ωB97M-V//r²SCAN+rVV10 run on C₂H₄ on the bare In₀.₅Ga₀.₅As(110) surface, coverage 0.69 per nm², intact (remark: the same calculation in r2SCAN+rVV10 missed its lab check; the alloy is an ordered stand-in) finished: adsorption energy (negative if bound) = -0.61 eV
rev-vdW-DF2 run on CH₂CHNH₂/CoSi₂(110) with mixed Co/Si termination (remark: this method missed its lab check) finished: adsorption energy E_ads (negative = bound) = -1.54 eV, E_form (ref. CH₄(g), NH₃(g), H₂(g)) = 1.26 eV
ωB97M-V//r²SCAN+rVV10 run on adsorbed Si₂Cl₆ on the hydroxylated (001) surface of monoclinic HfO₂, with 7.6 bridging OH groups per nm², coverage 0.95 per nm², intact (remark: not checked against measurements; partly dissociated, with a bond stretched by over 18%) finished: adsorption energy (negative if bound) = -2.40 eV
ωB97M-V//r²SCAN+rVV10 run on Hf(NMe2)4 adsorbed on AlN(0001), with three F for every four top Al atoms, coverage 1.00 per nm², intact (remark: not checked against measurements; partly dissociated, with a bond stretched by over 18%; the slab has an unscreened polarization field; a bond of the surface opens) finished: adsorption energy (negative if bound) = -5.38 eV
ωB97M-V//r²SCAN+rVV10 run on Pt(MeCp)Me3 adsorbed on fluorinated bixbyite In2O3(111), with 3.4 bridging F per nm², coverage 0.56 per nm², intact (remark: not checked against measurements) finished: adsorption energy (negative if bound) = -1.24 eV
RPBE//rev-vdW-DF2 run on HCl on SiCl-precovered (9.6 nm⁻²) Ni-terminated δ-Ni₂Si(100), b<a<c, 1.05 nm² cell (remark: the same calculation in rev-vdW-DF2 missed its lab check on clean surfaces) finished: adsorption energy E_ads (negative = bound) = 0.07 eV
rev-vdW-DF2 run on Rh(EtCp)(CO)2 adsorbed on Rh(111) precovered with 10.2 H per nm², 1.57 nm² cell (remark: this method missed its lab check on clean surfaces) finished: adsorption energy E_ads (negative = bound) = -3.11 eV
RPBE//rev-vdW-DF2 run on SiH₄ adsorbate on Ir(111) with a preadsorbed Me-amd density of 2.5 nm⁻², 1.61 nm² cell, Me-amd: N,N'-dimethylacetamidinate (remark: the same calculation in rev-vdW-DF2 missed its lab check on clean surfaces; a pose with a barely broken bond is lower; an adsorbed state may be short-lived; only a state on top of the layer, and a chemisorbed one may have been missed; it may split as it lands) finished: adsorption energy E_ads (negative = bound) = 0.23 eV
r²SCAN+rVV10//rev-vdW-DF2 run on NiCp(NO) adsorbed on Si-terminated NiSi2(111) precovered with 15.6 Ni per nm², 1.15 nm² cell (remark: the same calculation in rev-vdW-DF2 missed its lab check on clean surfaces) finished: adsorption energy E_ads (negative = bound) = -3.02 eV
r²SCAN+rVV10 run on CO on fluorinated tetragonal (anatase) TiO₂(001) with terminal F at 4.7 nm⁻², coverage 0.78 per nm², intact (remark: not checked against measurements; the real surface's reconstruction is left out) finished: adsorption energy (negative if bound) = -0.28 eV
RPBE//rev-vdW-DF2 run on SiH3Cl adsorbed on Si-terminated PtSi(011) (axes b < a < c) precovered with 17.7 Pt per nm², 1.58 nm² cell (remark: the same calculation in rev-vdW-DF2 missed its lab check on clean surfaces; an adsorbed state may be short-lived; it may split as it lands) finished: adsorption energy E_ads (negative = bound) = 0.21 eV
rev-vdW-DF2 run on adsorbed Al(CH₂CHCH₂)(C₂H₅)₂ on Al-terminated Ni₂Al₃(101̄1) (remark: this method missed its lab check) finished: adsorption energy E_ads (negative = bound) = -2.33 eV, formation energy (reference species: Al(s), CH₄(g), H₂(g)) = 3.83 eV
RPBE//rev-vdW-DF2 run on Al(N(CH3)2)3 adsorbed on Al-terminated θ-CuAl2(001) precovered with 2.2 Me-amd per nm², 1.83 nm² cell, Me-amd: N,N'-dimethylacetamidinate (remark: the same calculation in rev-vdW-DF2 missed its lab check on clean surfaces; the layer rearranges into a higher form than its reference, and a lower one may exist; the layer has a lower arrangement that the search missed) finished: adsorption energy E_ads (negative = bound) = 1.17 eV, adsorption energy relative to that on the clean surface (positive = destabilized) = 2.24 eV
HSE06-D3//r²SCAN+rVV10 run on InMe3 adsorbed on α-cristobalite SiO2(101) with 4.9 Cl per nm², coverage 0.61 per nm², intact (remark: not checked against measurements) finished: adsorption energy (negative if bound) = -0.52 eV
optB88-vdW//rev-vdW-DF2 run on MoCp2Cl2 adsorbed on Mo(110) precovered with 11.4 Si per nm², 1.75 nm² cell (remark: the same calculation in rev-vdW-DF2 missed its lab check on clean surfaces; the surface itself rearranges) finished: adsorption energy E_ads (negative = bound) = -1.25 eV
RPBE//rev-vdW-DF2 run on adsorbed H₂O on Ru(101̄5) bearing 1.2 preadsorbed 2,4-dimethylpentadienyl (dmpd) groups per nm², 1.69 nm² cell, dmpd: 2,4-dimethylpentadienyl (remark: the same calculation in rev-vdW-DF2 missed its lab check on clean surfaces) finished: adsorption energy E_ads (negative = bound) = -0.40 eV